DFT results

compound & space group & functional & remark & result \\
\hline
V₂Mn₂SrO₈ & #110 & r2SCAN+U & - & stiffness matrix element C11 141 GPa; stiffness matrix element C12 54.8 GPa; stiffness matrix element C13 55.1 GPa; stiffness matrix element C33 126 GPa; stiffness matrix element C44 39.0 GPa; stiffness matrix element C66 34.2 GPa \\
CuYSrS₃ & #63 & r2SCAN meta-GGA & elastically unstable & stiffness matrix element C44 -1.8 GPa; stiffness matrix element C55 38.2 GPa; stiffness matrix element C66 46.1 GPa \\
Cr₂Zr₂Si₂C & #12 & r2SCAN meta-GGA & - & stiffness matrix element C46 9.6 GPa \\
manganese disulphide & #58 & r2SCAN meta-GGA & - & stiffness matrix element C44 40.7 GPa; stiffness matrix element C55 35.3 GPa; stiffness matrix element C66 29.5 GPa \\
SnZn₂SiAs₄ & #82 & r2SCAN meta-GGA & - & stiffness matrix element C11 106 GPa; stiffness matrix element C12 49.1 GPa; stiffness matrix element C13 50.9 GPa; stiffness matrix element C33 105 GPa; stiffness matrix element C44 53.4 GPa; stiffness matrix element C66 52.0 GPa \\
Ga₃MgCa₂ & #8 & r2SCAN meta-GGA & - & stiffness matrix element C46 10.2 GPa \\
IrFeTi₂Sb₂ & #160 & r2SCAN meta-GGA & - & stiffness matrix element C11 213 GPa; stiffness matrix element C12 90.5 GPa; stiffness matrix element C13 88.5 GPa; stiffness matrix element C33 222 GPa; stiffness matrix element C44 66.7 GPa; stiffness matrix element C14 -4.2 GPa \\
Sr₃Li₄Si₂N₆ & #12 & r2SCAN meta-GGA & - & stiffness matrix element C44 64.5 GPa; stiffness matrix element C55 81.0 GPa; stiffness matrix element C66 80.3 GPa; stiffness matrix element C15 9.7 GPa; stiffness matrix element C25 2.7 GPa; stiffness matrix element C35 27.5 GPa \\
Pt₂AgS₃ & #164 & r2SCAN meta-GGA & - & stiffness matrix element C11 144 GPa; stiffness matrix element C12 58.0 GPa; stiffness matrix element C13 47.4 GPa; stiffness matrix element C33 76.5 GPa; stiffness matrix element C44 13.5 GPa; stiffness matrix element C14 5.3 GPa \\
CuPt₃Sr₄ & #25 & r2SCAN meta-GGA & - & stiffness matrix element C44 28.7 GPa; stiffness matrix element C55 24.0 GPa; stiffness matrix element C66 29.1 GPa \\
PdSb3 & Im-3 & r2SCAN+rVV10 & - & stiffness matrix element C11 135 GPa; stiffness matrix element C12 52.5 GPa; stiffness matrix element C44 24.4 GPa \\
Zr6CBi & R-3 & r2SCAN meta-GGA & - & stiffness matrix element C15 -5.8 GPa \\
GaRb₃O₃ & #12 & r2SCAN meta-GGA & - & stiffness matrix element C46 8.0 GPa \\
Ga₂Zn₄Ti₃ & #12 & r2SCAN meta-GGA & - & stiffness matrix element C44 90.8 GPa; stiffness matrix element C55 80.3 GPa; stiffness matrix element C66 89.1 GPa; stiffness matrix element C15 -8.3 GPa; stiffness matrix element C25 -4.2 GPa; stiffness matrix element C35 -14.3 GPa \\
CoCuSiS₄ & #74 & r2SCAN meta-GGA & - & stiffness matrix element C44 86.6 GPa; stiffness matrix element C55 87.5 GPa; stiffness matrix element C66 51.9 GPa \\
GaNiCaSr & #160 & r2SCAN+rVV10 & - & stiffness matrix element C11 49.2 GPa; stiffness matrix element C12 38.6 GPa; stiffness matrix element C13 17.6 GPa; stiffness matrix element C33 28.7 GPa; stiffness matrix element C44 6.2 GPa; stiffness matrix element C14 2.6 GPa \\
Al₃Sc₂ & #43 & r2SCAN meta-GGA & - & stiffness matrix element C44 57.3 GPa; stiffness matrix element C55 65.4 GPa; stiffness matrix element C66 23.4 GPa \\
In₃Ir₂ZrHf₂ & #38 & r2SCAN meta-GGA & - & stiffness matrix element C44 58.8 GPa; stiffness matrix element C55 85.9 GPa; stiffness matrix element C66 82.5 GPa \\
TmLaS₃ & #11 & r2SCAN meta-GGA & - & stiffness matrix element C46 -2.4 GPa \\
ZnPtNiLa & #160 & r2SCAN meta-GGA & - & stiffness matrix element C11 147 GPa; stiffness matrix element C12 60.5 GPa; stiffness matrix element C13 66.3 GPa; stiffness matrix element C33 137 GPa; stiffness matrix element C44 22.5 GPa; stiffness matrix element C14 0.5 GPa \\
Al₅Sr₅Sb & #187 & r2SCAN meta-GGA & - & stiffness matrix element C11 71.9 GPa; stiffness matrix element C12 23.8 GPa; stiffness matrix element C13 17.3 GPa; stiffness matrix element C33 78.8 GPa; stiffness matrix element C44 20.8 GPa \\
Mg2Pd3O8 & C2/m & r2SCAN meta-GGA & - & stiffness matrix element C46 -5.4 GPa \\
LiC₂O₂ & #12 & r2SCAN meta-GGA & - & stiffness matrix element C46 10.1 GPa \\
Ni₅ZrO₁₀B₂ & #26 & r2SCAN+U & - & stiffness matrix element C11 281 GPa; stiffness matrix element C12 101 GPa; stiffness matrix element C13 99.9 GPa; stiffness matrix element C22 270 GPa; stiffness matrix element C23 119 GPa; stiffness matrix element C33 333 GPa \\